Calculated properties

rhombohedral Sn6Si3Ge (R3m), under uniaxial strain of -1% in the [11-20] direction by r²SCANh -> energy relative to the unstrained cell 0.991 meV/atom, uniaxial stress, positive in tension -1.087 GPa
monoclinic V2MgO6 (C2/m), under uniaxial strain of -2.4% in the [100] direction by MACE-MPA-0 (machine-learned potential) (remark: doubtful: a label or description may not fit the structure that was computed) -> energy relative to the unstrained cell 0.953 meV/atom, uniaxial stress, positive in tension -0.809 GPa
trigonal Ga3PAs2 (P3m1), under uniaxial strain of +0.5% in the [0001] direction by GFN1-xTB (tight binding) -> energy relative to the unstrained cell 0.190 meV/atom, uniaxial stress, positive in tension 0.520 GPa
2H-WSe2 (P63/mmc), +1.5% shear deformation between [11-20] and [0001] by PET-OMat-S+D3(BJ) (machine-learned potential) -> energy relative to the unstrained cell 0.234 meV/atom, shear stress 0.244 GPa
trigonal CdZnSrF6 (P312), (0001) plane strained biaxially by +1% by DFT (PBEsol) -> energy relative to the unstrained cell 0.757 meV/atom, mean in-plane stress, positive in tension 0.796 GPa
trigonal AlGaInAs3 (P3m1), under uniaxial strain of -1.5% in the [0001] direction by r²SCAN+D3(BJ) -> energy relative to the unstrained cell 2.278 meV/atom, uniaxial stress, positive in tension -1.931 GPa
trigonal ZnBeSe2 (P3m1), under uniaxial strain of -1.5% in the [0001] direction by PET-MAD-S 1.6 (machine-learned potential) -> energy relative to the unstrained cell 2.007 meV/atom, uniaxial stress, positive in tension -2.152 GPa
pyrite PtN2, +1.5% [001] uniaxial strain, lateral dimensions fixed by DFT (PBEsol) -> energy relative to the unstrained cell 4.790 meV/atom, uniaxial stress, positive in tension 10.82 GPa
orthorhombic Zn3Cd2S2Se3 (Imm2), -2.25% [010] uniaxial strain, lateral dimensions fixed by DFT (r2SCAN) -> energy relative to the unstrained cell 3.923 meV/atom, uniaxial stress, positive in tension -2.402 GPa
monoclinic ZrS3 (P21/m), under uniaxial strain of -3% in the [010] direction by GFN1-xTB (tight binding) (remark: doubtful: it relaxed to a cell whose proportions differ from the given one's by over 8%) -> energy relative to the unstrained cell 4.901 meV/atom, uniaxial stress, positive in tension -2.772 GPa
PdSnF6 (R-3), +1.5% biaxial strain in the (0001) plane, other dimensions held by PET-MAD-S 1.6 (machine-learned potential) -> energy relative to the unstrained cell 0.755 meV/atom, mean in-plane stress, positive in tension 0.519 GPa
rhombohedral GaIn3Se3S (R3m), +4.5% shear deformation between [1-100] and [0001] by rVV10 -> energy relative to the unstrained cell 1.394 meV/atom, shear stress 0.305 GPa
cubic NbAlBa2O6 (Fm-3m), under uniaxial strain of +2% in the [111] direction by DFT (PBEsol) -> energy relative to the unstrained cell 4.659 meV/atom, uniaxial stress, positive in tension 5.915 GPa
trigonal Ag2RbFrTe2 (P-3m1), +1.12% shear deformation between [11-20] and [1-100] by rev-vdW-DF2 -> energy relative to the unstrained cell 0.242 meV/atom, shear stress 0.192 GPa
cubic MgO2, under uniaxial strain of +1.5% in the [001] direction by DFT (PBEsol) -> energy relative to the unstrained cell 1.397 meV/atom, uniaxial stress, positive in tension 3.121 GPa
rhombohedral Zn4MgSe2Te3 (R3m), under uniaxial strain of -1% in the [1-100] direction by SevenNet-l3i5 (machine-learned potential) -> energy relative to the unstrained cell 0.448 meV/atom, uniaxial stress, positive in tension -0.506 GPa